Computed values

r²SCAN gives Ta3Nb2Si5 (space group Immm) a density of electronic states g(E) within roughly 0.4 eV on either side of the Fermi level of 0.565 states/eV per atom.

GGA-PBE predicts that GaReBe<sub>4</sub> (space group F-43m, #216) has a density of electronic states g(E) within roughly 0.4 eV on either side of the Fermi level of 0.485 states/eV per atom.